Computed values

[r2SCAN meta-GGA] N_O defect in a-In-Ga-Zn-O with a cation ratio of In:Ga:Zn = 3:1:2, O site originally coordinated by three In at 2.07, 2.13 and 2.15 Å, Fermi level at the CBM, relative to ½N2 and ½O2 (remark: a learned potential made the glass; not checked against measurements, and a related check on crystals missed; a single hole may be bound too weakly; one site in one model): energy of formation for charge state 0 = 4.55 eV
[ωB97M-V//ωB97X-D3(BJ)] the gas-phase dissociation HfHF3⁻ → HfHF2 + F⁻ (remark: not checked against measurements): dissociation energy at 0 K = 4.00 eV
[r2SCAN+rVV10] SiF2 adsorbed on hydroxylated anatase TiO2(001), with 4.7 terminal OH per nm², coverage 0.78 per nm², intact (remark: the gap nearly closes, so it's sensitive to the cell and method; the real surface's reconstruction is left out; a bond of the surface opens): distortion energy of the surface on adsorption = 5.02 eV, distortion energy of the adsorbate, E_dist,ads = 0.13 eV, interaction energy of the deformed adsorbate and surface = -7.90 eV, adsorption energy contribution from nonlocal vdW correlation = -0.23 eV, ΔZPE of adsorption = 0.12 eV, top harmonic vibrational wavenumber of the adsorbate = 945 cm-1
[HSE06 hybrid DFT] a-HfO2/a-In2O3 interface with a nearby oxygen vacancy, distance to interface 1 = 6.5 Å, in a-In2O3, In coordination number 4 (remark: one site in one model; a charge may be bound only by the small cell): net spin moment, q = +1 = 1 Bohr magnetons, smallest In-In interatomic distance across the vacant site (charge state +1) = 3.56 Å, largest atomic Hirshfeld spin population, on In, charge state +1 = 0.10 Bohr magnetons
[r2SCAN+rVV10] free-standing (100) slab of monoclinic (P21/c) HfO2 with 6 cation layers, 2 O replaced by 2 F apiece on each surface per 27 Å² cell (remark: not checked against measurements): average cation Bader charge in cation layer 1 from the surface (averaged over both surfaces) = 2.75 e, average cation Bader charge in cation layer 2 from the surface (averaged over both surfaces) = 2.67 e, average cation Bader charge in cation layer 3 from the surface (averaged over both surfaces) = 2.66 e
[r2SCAN+rVV10] Si(001)-(2×1):Cl, reaction Ge2H6(g) + Cl* → GeH3* + GeH3Cl(g) (exchange with a surface group; the two bonds swap partners) at a surface Si atom, surface cell area 2.36 nm² (remark: not checked against measurements; other bonds change too; the product isn't quite the equation's): energy change on going from the separated reactants to the separated products = 1.39 eV, product-complex energy relative to the separated reactants (products adsorbed, not yet desorbed) = 1.54 eV
[optB88-vdW//r2SCAN+rVV10] pristine Ru(0001), reaction [C6H13S]* + Hf(NMe2)4 → NMe2* + [C6H13S]Hf(NMe2)3 (Hf(NMe2)4 = tetrakis(dimethylamido)hafnium) at a full inhibitor layer of hexanethiol (bound by HexSH → C6H13S* + ½ H2; 5.7 per nm²), less one molecule per cell,, 1.57 nm² surface unit cell (remark: not checked against measurements; from a constrained structure, not a true saddle): transition-state energy referenced to the reactants at infinite separation = 4.19 eV, energy barrier with respect to the adsorbed state = 5.16 eV
[ωB97M-V//ωB97X-D3(BJ)] gas-phase dissociation HfCl3(OMe)⁺ → HfCl2(OMe)⁺ + Cl (remark: not checked against measurements): dissociation energy at 0 K = 1.81 eV
[HSE06 on r2SCAN+rVV10 geometries] Sc-doped rutile TiO2 with 2 Sc replacing Ti and 1 O vacancy per 8 formula units, min-energy config. found, (110) film, +2% biaxial strain, SG Imm2 (remark: not checked against measurements; for one orientation of the dopants): theoretical energy band gap = 3.75 eV
[harmonic transition-state theory on optB88-vdW//rev-vdW-DF2] reaction WO2Cl2* + Al* → WO2Cl* + AlCl* on the W(110) surface (remark: the same calculation in rev-vdW-DF2 missed its lab check on barriers; a pose with a barely broken bond is lower; the barrier may be too low, as DFT didn't follow the whole path): log₁₀(k1/s⁻¹), forward step, per site with θ = 1 for each adsorbed reactant, T = 200 °C = 10.4, log₁₀(k1/s⁻¹), forward step, per site with θ = 1 for each adsorbed reactant, T = 300 °C = 10.9, log₁₀(k1/s⁻¹), forward step, per site with θ = 1 for each adsorbed reactant, T = 400 °C = 11.2
[r2SCAN meta-GGA] N vacancy with added 2 H near the interface of SiO2 on GaN(1-100), depth in GaN = 0.5 Å, relative to interface 1 (remark: one site in one model; shallow levels aren't counted; the passivant doesn't stay bonded at the defect; the defect moves or rebonds away from this site; includes a wider rearrangement of the stack): lowest-energy charge state with the Fermi level at the GaN valence band edge = 3 e
[PBE0-D3(BJ)/SMD//B3LYP-D4 with no outer waters and a literature proton hydration energy] acid dissociation [Ce(OH)3(H2O)4]⁺(aq) ⇌ [Ce(OH)4(H2O)2](aq) + H2O + H⁺(aq) (remark: the same calculation in ωB97M-V/SMD missed its lab check; the method's mean absolute error on like measurements is 4.1 log units): pKa value at 25 °C = 6.7
[ωB97X-D3(BJ)] gaseous AlMe(vinyl)⁻, singlet, anion of: methyl(vinyl)aluminium: E_ZPE = 2.036 eV
[RPBE + dilute-defect thermodynamics with r2SCAN vibrations] AlCu (C2/m), aluminum self-interstitial (Al_i), lowest-energy non-dumbbell interstitial found, in an open site, β = 125° (remark: not checked against measurements): log10 ceq (per lattice site) at 400 °C, stoichiometric composition = -9.5, lg cd at thermal equilibrium, 400 °C, +0.2 at.% Al off stoichiometry, cd per lattice site = -9.2, lg cd at thermal equilibrium, 400 °C, +0.2 at.% Cu off stoichiometry, cd per lattice site = -9.8
[transition-state theory with Eckart tunneling on PBE0-D3(BJ)//ωB97X-D3(BJ)] oxidative addition [Ir(Me-amd)(CO)] + NH3 → [IrH(Me-amd)(NH2)(CO)] in the gas phase, Me-amd: N,N'-dimethylacetamidinate (remark: the same calculation in ωB97M-V missed its lab check on rates; overstated, as the saddle lies below the reactants; may be far slower at low pressure): log10(k∞/cm³ molecule⁻¹ s⁻¹) at 100 °C = -9.3, log10(k∞/cm³ molecule⁻¹ s⁻¹) at 200 °C = -9.2, log10(k∞/cm³ molecule⁻¹ s⁻¹) at 300 °C = -9.4, log10(k∞/cm³ molecule⁻¹ s⁻¹) at 400 °C = -9.7
[ωB97X-D3(BJ)] gaseous Si(vinyl)F⁺, doublet, cation of: fluoro(vinyl)silicon: E_ZPE = 1.224 eV, lowest vibrational frequency in the harmonic approximation = 101 cm-1, highest harmonic frequency = 3252 cm-1
[PBE0-D3(BJ)//ωB97X-D3(BJ)] gaseous c-C4F6, name: hexafluorocyclobutene (remark: not checked against measurements): anion vertical electron detachment energy (VEDE) = 2.27 eV
[B2GP-PLYP-D3(BJ)//ωB97X-D3(BJ)] gas-phase dissociative ionization e⁻ + EtPO3H2 → CH3CH2P(O)OH⁺ + OH + 2 e⁻, parent molecule: ethylphosphonic acid (remark: not checked against measurements): thermochemical threshold Eth(0 K) = 12.36 eV
[transition-state theory on r2SCAN-D4//PBE0-D3(BJ) with Lindemann falloff] gas-phase reaction cyclo[C(CH2CH3)CH2CH2CH2CH2CH] → cyclo[C(CH2CH3)CHCH2CH2CHCH] + H2 (remark: the same calculation in ωB97M-V missed its lab check on main-group rates): log10(k/s⁻¹) at 300 °C and 100 Pa N2 = -8.3
[DD-RSH-CAM] zinc-blende GeSi, ruthenium atom occupying a germanium lattice site (Ru_Ge): distance between Ru and its nearest neighbor Si in the 0 charge state = 2.30 Å, Ru dopant offset from the lattice site at q = 0 = 0.07 Å, distance between Ru and its nearest neighbor Si in the -1 charge state = 2.27 Å, Ru dopant offset from the lattice site at q = -1 = 0.12 Å
[TASK] an O vacancy near the interface of amorphous Al2O3 on amorphous InGaZnO4, 5.1 Å into the amorphous Al2O3 from interface 2, at a site bonded to 3 Al (remark: one site in one model; shallow levels aren't counted; includes a wider rearrangement of the stack; a lower structure may be missing): equilibrium charge state over the entire bandgap of amorphous InGaZnO4 = 2 e
[ωB97X-D3(BJ)] gaseous Rh(iPr-amd)(CO)⁺, doublet, cation of: carbonyl(N,N'-diisopropylacetamidinato)rhodium: E_ZPE = 6.926 eV
[r2SCAN + Boltzmann transport with a constant mean free path] ZnHf2 (I4/mmm), structure optimized with r2SCAN (remark: this method missed its lab check): apparent carrier density 1/(e·abs(⟨RH⟩)) at 295 K = 2.37 ×10²² cm⁻³, Hall mobility per nanometre of carrier mean free path (T = 295 K) = 2.07 cm2/V·s
[rev-vdW-DF2] the reaction Mo((CH3)3CN)2(N(CH3)2)2* → Mo(CH3C(CH2)(CH3)N)((CH3)3CN)(N(CH3)2)2* + H* on Mo(110) precovered with 14.3 Zn per nm², 1.75 nm² cell: r(C···H) of the scissile bond in the transition structure = 1.74 Å, ν‡ (magnitude of the imaginary frequency, fixed slab) = 1097 cm-1, net charge on the adsorbate at the saddle point (Bader partitioning) = -0.66 e, ZPE difference between transition state and initial state = -0.24 eV
[RPBE at r2SCAN's lattice] α-Al2O3 (R-3c), N on O's site next to interstitial H, charge +1, C1 symmetry, local vibrational mode: the 2nd highest of 2, a bend or wag of H across its bond to N: harmonic wavenumber ν̃ = 1151 cm-1
[LAK on r2SCAN geometries] In-Zn-O in the amorphous phase (In:Zn at. ratio 1:3), Zn atom (bonded to 4 O; 2.69 Å from the defect) (the lower in coupling of 2 such) at an O vacancy holding one H (charge +1; as H on metal; the missing O was bonded to 2 In and 1 Zn; nearest metals Zn at 1.8 Å, In at 2.1 Å, Zn at 2.7 Å, In at 2.7 Å and Zn at 2.9 Å) (remark: such values missed their lab check; a learned potential made the glass; includes a lasting rearrangement of the glass): ⁶⁷Zn NQCC (C_Q) = -24.2 MHz
[ωB97X-D3(BJ)] post-reactive complex for Ti(CH3)Cl3 + Al(CH3)3 → Ti(CH3)2Cl2 + Al(CH3)2Cl (ligand exchange, gas phase), calculated as a singlet: Al-Cl internuclear distance for the bond formed in going from reactants to products = 2.27 Å, MBO of the Al–Cl bond that forms in the reaction = 0.63
[RPBE] diffusion of the W self-interstitial along the coincidence interface of tetragonal WSi2(110) with N-terminated TiN(111), 4:9 heterointerface supercell, azimuthal angle 0.2°, misfit strain of 1.2% and 0.4% accommodated in TiN (remark: the same calculation in r2SCAN missed its lab check; an idealized interface; a path might leave an antisite behind): minimum migration barrier over directions, relative to the bulk value = 0.65 eV, migration barrier in the easiest direction minus the bulk's, plus the segregation energy = -7.38 eV
[LAK on r2SCAN geometries] bulk Si (Fd-3m) containing C_Si defects at a site fraction of 1.85% (9.2×10²⁰ cm⁻³), neutral dopants arranged periodically, fixed undoped r2SCAN cell, without spin-orbit interaction (remark: not checked against measurements): number of free charge carriers in the host bands per impurity atom = 0.00
[r2SCAN-D4//ωB97X-D3(BJ)] the gas-phase dissociative ionization e⁻ + SiMe2 → SiMe⁺ + CH3 + 2 e⁻ (remark: not checked against measurements): thermochemical threshold Eth(0 K) = 10.08 eV
[RPBE] single Ru adatom at an A step (with a square microfacet) of fcc Co(111): E(step foot) − E(terrace) = -0.747 eV
[PBEsol on HSE06 geometries] hafnium silicate (HfSiO4) (I41/amd), germanium atom occupying a hafnium lattice site (Ge_Hf), charge -1, spin 1/2, about C2v symmetry, nucleus: Si with 4 O at 1.62 to 1.63 Å, 3.7 Å from the atom with the most spin, mean of 2 alike (remark: this charge is never the stable one; the isotropic part lacks core polarization): A_iso(²⁹Si) = -14.6 MHz, ²⁹Si dipolar hyperfine coupling T (A∥ = a_iso + 2T) = -1.55 MHz